Within BLYP, HfSiS4 [I41/amd] is found to have an electron effective mass of 0.36 m_e.
Within LDA, B2NP [P-4m2] is found to have an electron effective mass of 0.25 m_e.
Within PBEsol, SrCAs2 [R-3m] is found to have an electron effective mass of 0.20 m_e.
Within revPBE+D3(BJ), tetragonal CsAuCl3 perovskite [I4/mmm] is found to have an electron effective mass of 0.25 m_e.